Computed values

hexagonal GaAu3 [P6_3/mmc, no. 194] by DFT (r2SCAN) => net magnetic moment μ 0.00 Bohr magnetons per atom
rhombohedral MnPF6 [R-3, no. 148] by r2SCAN+U => net magnetic moment μ 0.00 Bohr magnetons per atom
Ag2IBr [Pmmm] by r2SCAN+rVV10 => net magnetic moment μ 0.00 Bohr magnetons per atom
FeCoP [P4/nmm] by DFT (r2SCAN) => net magnetic moment μ 0.00 Bohr magnetons per atom
monoclinic LiSbS2 [C2/c, no. 15] by r2SCAN+rVV10 => net magnetic moment μ 0.00 Bohr magnetons per atom
hexagonal CrVGeC [P6_3mc, no. 186] by DFT (r2SCAN) => net magnetic moment μ 0.00 Bohr magnetons per atom
Ti2ClF7 [Cm] by r2SCAN+rVV10 => net magnetic moment μ 0.00 Bohr magnetons per atom
hexagonal Pd3Ti3GeP2 [P-62m, no. 189] by DFT (r2SCAN) => net magnetic moment μ 0.00 Bohr magnetons per atom
KBaInP2 [Ima2] by DFT (PBE) => net magnetic moment μ 0.00 Bohr magnetons per atom
tetragonal OsW2B2 [P4/mbm, no. 127] by DFT (r2SCAN) => net magnetic moment μ 0.00 Bohr magnetons per atom
Ag2CrO4 [I-42d] by r2SCAN+U => net magnetic moment μ 0.00 Bohr magnetons per atom
tetragonal RuNiBaAs2 [I-4m2, no. 119] by DFT (r2SCAN) (remark: the magnetic order is undecided) => net magnetic moment μ 0.10 Bohr magnetons per atom
rhombohedral CrKF6 [R-3, no. 148] by r2SCAN+U (remark: the magnetic order is undecided) => net magnetic moment μ 0.12 Bohr magnetons per atom
Cd2Zn2TlAs3 [P63/mmc] by r2SCAN+rVV10 => net magnetic moment μ 0.00 Bohr magnetons per atom
orthorhombic AlFeSm [Amm2, no. 38] by DFT (r2SCAN) (remark: 4f moments left out) => net magnetic moment μ 0.00 Bohr magnetons per atom
triclinic Y7Ca6Sb3O24 [P-1, no. 2] by DFT (r2SCAN) => net magnetic moment μ 0.00 Bohr magnetons per atom
BaCu2ZnSe3 [P42/mmc] by r2SCAN+rVV10 => net magnetic moment μ 0.00 Bohr magnetons per atom
trigonal Bi2Ge2TeSe4 [P-3m1, no. 164] by HSE06+D3 => net magnetic moment μ 0.00 Bohr magnetons per atom
cubic RhRb2Cs [Fm-3m, no. 225] by DFT (r2SCAN) => net magnetic moment μ 0.00 Bohr magnetons per atom
cubic FeReHf2 [Fm-3m, no. 225] by DFT (r2SCAN) => net magnetic moment μ 0.00 Bohr magnetons per atom
hexagonal CaBaAsH [P-6m2, no. 187] by DFT (PBE) => net magnetic moment μ 0.00 Bohr magnetons per atom
rhombohedral TmCsS2 [R-3m, no. 166] by r2SCAN+rVV10 (remark: 4f moments left out) => net magnetic moment μ 0.00 Bohr magnetons per atom
triclinic AuCs3O3 [P-1, no. 2] by hybrid DFT (HSE06) => net magnetic moment μ 0.00 Bohr magnetons per atom
tetragonal ZnMn2Sr2As2O2 [I4/mmm, no. 139] by DFT (r2SCAN) => net magnetic moment μ 0.00 Bohr magnetons per atom